* CoNiSn<sub>8</sub> in #21: optB86b-vdW density of states within about 0.2 eV of the Fermi level 0.542 states/eV per atom
* Mn2CoFe in P4/mmm: DFT (r2SCAN) (remark: doubtful) volume 11.9 Å³ per atom
* InAlN2 in Pmn21: DFT (PBE) calculated band gap 0.97 eV [experimental value: Al0.5In0.5N (alloy, wurtzite, P63mc): optical gap 2.56 eV (film, sputtered on sapphire, degenerate n-type 10^20-10^21 cm-3, Burstein-Moss shifted)]
* SnSi11 in Cm: MACE-MPA-0 (machine-learned potential) lowest optical phonon at the zone centre (negative if imaginary) 80.98 cm⁻¹